orthorhombic ZrSb3 (Pmc21) by r2SCAN+D4 → density ρ 7.40 g cm⁻³, energy above the convex hull of competing phases 80 meV per atom, total DOS at the Fermi energy 0.33 per eV per atom
tetragonal LiZnAlSb2 (P-4m2), (001)-oriented surface by r²SCAN → surface energy σ 0.61 J/m2
hexagonal Ti2TaAu2N2 (P63/mmc) by r²SCAN → largest site-resolved magnetic moment 0.54 μ_B, magnetization 0.00 T, magnitude of the spin polarization at the Fermi level 0.00 %, energy change from FM to the most stable non-FM ordering -28 meV per magnetic atom
cubic BaSrHfGeO6 (F-43m), (210)-oriented surface by r²SCAN → surface energy σ 1.47 J/m2
tetragonal SrPbS4 (P4/nbm) by HSE06 → calculated smallest direct gap 2.58 eV, calculated band gap with SOC 1.71 eV
MoB6O12 (R-3) by r2SCAN+rVV10 → G-modulus 21 GPa, modulus of elasticity in tension 58 GPa
monoclinic Rb2HfO2(O2) (C2/c) by r²SCAN → hole self-trapping energy 1.38 eV, position of the hole polaron level relative to the valence band edge 2.87 eV, O-site self-trapped hole (STH) level above the valence band edge 2.87 eV
orthorhombic CsNbTe3 (C2221) by r2SCAN+rVV10 → cell volume per atom 35.5 A^3/atom
Ti5CN4 (R-3m), (10-110) surface by RPBE → adsorption energy of intact NH3 (RPBE) -0.35 eV
Ti2GeSe (Pmma), (010) surface by r2SCAN+rVV10 → E_vac − E_F 3.95 eV
monoclinic Pr3CBr5 (C2/m) by r2SCAN+rVV10 → E_form -1.73 eV per atom
PbO (Im-3), (211) surface by r²SCAN → surface energy σ 0.25 J/m2
orthorhombic CdBe4Te5 (Pmn21) by r²SCAN → E_form -0.45 eV per atom
Ti2GeSeS4 (P21/m) by HSE06 → calculated band gap 0.00 eV
hexagonal BeWO4 (P6422), (10-11)-oriented surface by r²SCAN → surface energy σ 0.61 J/m2
tetragonal LaOBr (P4/nmm), (001)-oriented surface by r²SCAN → E_vac − E_VBM 7.42 eV